{"formula": "triclinic C13H10N4O", "sg": "P-1", "xc": "r2SCAN+rVV10", "mean C Bader volume [Å3]": 8.9, "mean H Bader volume [Å3]": 6.0, "mean O Bader volume [Å3]": 18.9, "mean N Bader volume [Å3]": 15.8}
{"formula": "Zr3Tc2Au", "sg": "P4/mmm", "xc": "r2SCAN meta-GGA", "absorptive part of the interband relative permittivity at 3 eV": 24, "absorptive part of the interband relative permittivity at 5 eV": 12}